compound; case; method; remark; trap energy E_T − E_V for the 0/-1 transition, with respect to the Si0.75Ge0.25 valence band [eV]
Ge dangling bond back-bonded to three Si atoms near the SiO2/relaxed Si0.75Ge0.25(001) interface; z = 0.6 Å into Si0.75Ge0.25, with z = 0 at interface 2; TASK; "one site in one model; the same calculation in HSE06 failed its lab check on Si and SiC"; 0.53